Simulation summary

formula & symmetry & functional & result & measured \\
\hline
Zn2VO4 & P4122 & r²SCAN & density 5.53 g/cm³; energy above competing phases 23 meV/atom; cohesive energy 4.76 eV/atom & Zn2VO4 (Fd-3m): density 5.2 g/cm³ \\
Zn5SeS4 & I-4m2 & r²SCAN & density 4.39 g/cm³; energy above competing phases 6 meV/atom; cohesive energy 3.11 eV/atom & - \\
cubic In2Ge2O7 & - & r²SCAN & density 7.00 g/cm³; energy above competing phases -8 meV/atom; cohesive energy 4.79 eV/atom & - \\
Sn5Se7 & C2/m & r2SCAN+rVV10 & density 5.94 g/cm³; energy above competing phases 28 meV/atom; cohesive energy 3.45 eV/atom; states at Fermi level 0.19 per eV per atom & - \\
La15LuSi24O72 & P1 & r²SCAN & density 4.21 g/cm³; energy above competing phases 44 meV/atom; cohesive energy 6.74 eV/atom & - \\
Cu2CdSiTeS3 & Cm & r²SCAN & density 4.83 g/cm³; energy above competing phases 58 meV/atom; cohesive energy 3.58 eV/atom & - \\
Hf2NbIn & P4/mmm & r²SCAN & density 11.22 g/cm³; energy above competing phases -5 meV/atom; cohesive energy 5.57 eV/atom; states at Fermi level 0.83 per eV per atom & - \\
Sc8N7 & Fm-3m & r²SCAN & density 4.16 g/cm³; energy above competing phases 14 meV/atom; cohesive energy 6.41 eV/atom; states at Fermi level 0.18 per eV per atom & - \\